First-principles data

Calculations on CLiNO [Cm] with MACE-MPA-0+D3(BJ) (machine-learned potential) yield an average volume per atom of 11 A^3/atom.